{"compound": "As2 Ba2 Mg2 O1", "space_group": "P63/mmc", "system": "calculated at 600 K", "method": "r2SCAN+rVV10", "cubic forces at classical thermal displacements percent of harmonic": 25, "four phonon percent of heat carrying phonons scattering": 15, "tunnelling percent of conductivity": 6}
{"compound": "Al2 O7 Rb2 Sb2", "space_group": "P-3m1", "system": "conduction-band electrons", "method": "r2SCAN+SOC", "Seebeck coefficient at 300 K (doping 1e+18 per cm³) [μV/K]": -518, "Seebeck coefficient at 300 K (doping 1e+19 per cm³) [μV/K]": -322, "Seebeck coefficient at 300 K (doping 1e+20 per cm³) [μV/K]": -145, "Seebeck coefficient at 300 K (doping 1e+21 per cm³) [μV/K]": -42}